Simulation summary

When the (11-20) face of BaBi2O6 (barium bismuth oxide) [P-31m, trigonal] (8.4 Å thick film) is calculated with r2SCAN+D4, the ionization potential is 7.2 eV.
We ran r2SCAN on the (11-20) surface of Sr2CoCuP2 [P-6m2] (3.9 Å film) and found that its ionization potential is 3.4 eV.
When the (100) surface of Sr4PbS5 [I4/mmm] (8.4 Å film) is calculated with optB86b-vdW, the ionization potential is 4.5 eV.
When a (100) film of BeCN2 (about 9 Å thick (on the ordered crystal's own axes), with Ge for the outermost C) is calculated with HSE06, the ionization potential is 5.3 eV.
We ran SG4 on the (001) face of MoCs2O2S2 [C2/c, monoclinic] (8.7 Å thick film) and found that its ionization potential is 5.4 eV.
When the (100) face of Mg2HfO4 (magnesium hafnium oxide) [C2/m, monoclinic] (10.6 Å thick film) is calculated with HSE06, the ionization potential is 7.4 eV.
When the (001) face of Lu2ZrO5 (lutetium zirconium oxide) [Cmcm, orthorhombic] (16.1 Å thick film) is calculated with r2SCAN, the ionization potential is 4.7 eV.
We ran HSE06 on the (110) face of MgZnS2 (magnesium zinc sulfide) [Pmn2_1, orthorhombic] (10.1 Å thick film) and found that its ionization potential is 6.8 eV.
When the (010) surface of SrBiO2Cl [P21/m] (4.2 Å film) is calculated with TM, the ionization potential is 5.8 eV.
When the (010) face of Pb2SnS3 (lead tin sulfide) [Pmmn, orthorhombic] (12.4 Å thick film) is calculated with HSEsol, the ionization potential is 4.3 eV.
When a two-dimensional crystal of titanium(III) chloride [C2/c, monoclinic] (1 ML) is calculated with HSE06+D3(BJ) (remark: doubtful: this k-mesh is coarse for a metal), the ionization potential is 7.0 eV.
When the (100) face of In2AlN3 (indium aluminum nitride) [I-4m2, tetragonal] (8.4 Å thick film) is calculated with HSE12, the ionization potential is 6.0 eV.